| compound | system | functional | remark | result |
|---|---|---|---|---|
| α-quartz SiO2(0001) with 9.7 geminal silanols per nm² | surface O atom (bonded to H and Si, and to Si of the adsorbate; donating an H bond to O; 0.1 Å below the adsorbate-free surface's top heavy atom) beside intact adsorbed SiF2, coverage 0.70 per nm² | r²SCAN on r²SCAN+rVV10 geometries | - | net Bader charge of the oxygen atom in the ground state -1.56 e; final-state partial charge on O from Bader analysis, including the charge of the core hole -0.94 e |
| (0001) face of beta-Si₃N₄ bearing 6.0 OH and 6.0 NH species per square nanometre | O atom (bonded to N and Si of the surface; accepting an H bond from O) of adsorbed atomic O, areal coverage of 0.67 per square nanometer | r²SCAN on r²SCAN+rVV10 geometries | the surface is metastable, as it has a lower form; a bond of the surface opens | net Bader charge of the oxygen atom in the ground state -1.00 e |